DFT results

crystal & space group & system & method & remark & result \\
\hline
Ga$_{2}$AlAs$_{2}$Sb (100) & Pmn2$_{1}$, #31 & slab thickness = 6.2 Å & LDA & doubtful: the gap is so narrow that the bands may be crossed or inverted & calculated band gap 0.09 eV \\
Al$_{4}$TeSeSO & - & atomically thin sheet & MACE-MPA-0+D3(BJ) (machine-learned potential) & - & formation energy per atom -0.92 eV per atom \\
rock-salt zirconium nitride (110) & Fm$\bar{3}$m, #225 & slab thickness = 4.8 Å & LDA & - & N(E) within ~0.2 eV of E$_{F}$ 0.593 states/eV per atom \\
HfCoSi (110) & F$\bar{4}$3m, #216 & slab thickness = 6.1 Å & r²SCAN+rVV10 & - & magnetization M 0.12 μB per atom \\